At the TASK level, Ta₅W₄Mo (space group P4/mmm) (+3% uniaxial strain along [110]) shows a density of states within about 0.2 eV of the Fermi level of 0.630 states/eV per atom. At the optPBE-vdW level, MnFe₂Si (space group P4/mmm) (remark: doubtful: it includes the strain energy of another functional's geometry) shows an energy relative to the Fm-3m order of 209.5 meV/atom. At the PBEsol+DMFT level, pyrite-type cobalt phosphosulfide shows a largest lasting moment of a d shell in the paramagnet of 0.038 μB and a largest instantaneous moment of a d shell of 1.312 μB. At the MS-PBEl level, CaAg4P2 (space group Cmmm) (remark: doubtful: it includes the strain energy of another functional's geometry) shows an energy of formation of -0.29 eV per atom. According to HSE12s, Mo₄AuGeC₂ (space group P6̄m2) has a volume of 13.3 Å³ per atom. At the r2SCAN meta-GGA level, Ba₂Hf₁₃O₂₂ (space group Cmce) shows a volume of 13.1 Å³ per atom. At the MACE-MPA-0 (machine-learned potential) level, Pb₂SeTe (space group R3̄m) shows an energy relative to the P4/mmm order of -30.01 meV/atom. According to GGA-PBEsol, Sc₆FeZn₅ (space group Immm) has a calculated band gap of 0.00 eV.